Crystal  Case  Theory  Remark  aa component of the electronic dielectric tensor  ε∞ (E ∥ b)  ε∞ (E ∥ c)
rutile-phase TiO2 containing 2 Al in place of Ti and 1 vacant O site per 12 formula units  one quasi-random cell, stress-free, space group P1, the ideal rutile cell's axes a ≤ b  PBEsol on r2SCAN+rVV10 geometries  this method missed its lab check  6.39  6.36  7.26